DFT results

At the TPSS level, YAlTa$_2$O$_8$ [I-4] shows a m$_e$* of 1.31 m_0.
At the GLLB-SC level, Al$_5$GaP$_5$As [Pmm2] (under +6.75% shear between [001] and [010]) shows a m$_e$* of 0.34 m_0.
According to r²SCAN, Cu$_2$InBSe$_4$ [Aem2] (remark: doubtful: the gap is so narrow that the bands may be inverted) has a m$_e$* of 0.09 m_0.
According to HSE06+D3(BJ), C$_{22}$H$_{32}$O$_4$ [P-1] has a m$_e$* of 1.00 m_0.
According to r²SCAN, AgLi$_2$InF$_6$ [R3] has a m$_e$* of 0.56 m_0.
At the MS1 level, Pb3SrTa2O9 [P-3m1] (remark: doubtful) shows a m$_e$* of 0.51 m_0.
According to r²SCAN, SnGeO$_4$ [Cmmm] (under biaxial strain of +1.2% in the (100) plane) has a m$_e$* of 0.21 m_0.
According to r2SCAN+rVV10, C$_{10}$H$_8$Br$_2$Cl$_2$N$_2$Pd [P-1] (remark: doubtful) has a m$_e$* of 8.31 m_0.
According to HSE06, CdAlSbSe [R3m] has a m$_e$* of 0.13 m_0.
At the r²SCAN level, chalcopyrite AgAlTe$_2$ (under biaxial strain of -1.5% in the (100) plane) shows a m$_e$* of 0.14 m_0.
According to HSE06, CdBe$_4$S$_2$Se$_3$ [Imm2] (remark: doubtful) has a m$_e$* of 0.48 m_0.
According to HSE06, Sc$_2$Se$_2$Te [Immm] ((001)-plane biaxial strain: +1%, cell clamped out of plane) has a m$_e$* of 0.56 m_0.